With r2SCAN+rVV10, we obtain for a loss peak (mostly the scissor of NH2 bonded to Si) in the infrared difference spectrum (after less before, reacting groups only, field normal to the surface, 20 cm-1 line width) of the step N-H* + Si(nPr)(OMe)3 → N-Si(nPr)(OMe)2* + MeOH on β-Si3N4(0001) surface terminated with 6.0 NH2 and 6.0 NH per nm² (1.5 nm² cell) (remark: not checked against measurements; the product may have lower forms) a decrease in IR intensity per cell (single-line equivalent, matched by peak height) of 67 km/mol.